DFT results

Q: What does PBE give for MoHfTi2Si4 (Pmm2)?
A: The formation energy is -0.4 eV/atom.

Task: estimate the PBEsol result for Fe5Pt2Ni3 (P2/m).
Answer: formation energy -0.1 eV/atom

Q: What does vdW-DF2 give for SnBaO3 (Imma) (remark: doubtful: it includes the strain energy of another functional's geometry)?
A: The formation energy is -2.3 eV/atom.

Q: What does PBEsol give for Ti4CN (I-4m2)?
A: The formation energy is -1.1 eV/atom.

Task: estimate the PBEsol result for H2CdTiO4 (Pm).
Answer: formation energy -1.9 eV/atom

Task: estimate the PET-MAD-S 1.6 (machine-learned potential) result for GaInTe2 (I4/mcm).
Answer: formation energy -0.4 eV/atom

Q: What does LDA give for Nb2S5 (Pmmn)?
A: The formation energy is -0.7 eV/atom.

Q: What does LDA give for Sb4S3Se3 (Pm) (remark: doubtful: it includes the strain energy of another functional's geometry)?
A: The formation energy is -0.3 eV/atom.

Q: What does LDA give for Sn4S5Se3 (Cm) (remark: doubtful: it includes the strain energy of another functional's geometry)?
A: The formation energy is -0.4 eV/atom.

Q: What does PBE give for W3ZrSi4 (Pmm2) (remark: doubtful: it includes the strain energy of another functional's geometry)?
A: The formation energy is -0.1 eV/atom.

Task: estimate the BLYP result for NbTaTiN3 (P3m1) (remark: doubtful: it includes the strain energy of another functional's geometry).
Answer: formation energy -1.3 eV/atom

Task: estimate the r2SCAN result for V2CdO6 (Fm-3m).
Answer: formation energy -2.1 eV/atom